Simulation summary

4H-SiC, chlorine-for-carbon substitution adjacent to a vanadium-for-silicon substitution, 4H polytype, charge +1, spin 3/2, on the quasi-cubic site of C and the quasi-cubic site of Si, about Cs symmetry, nucleus: Si with 4 C at 1.85 to 1.93 Å, 2.7 Å from the atom with the most spin, mean of 2 alike
functional: HSE06
remark: the isotropic part lacks core polarization
isotropic hyperfine constant a(²⁹Si): -12.1 MHz
²⁹Si anisotropic hyperfine parameter b (with A∥ = a + 2b): -0.57 MHz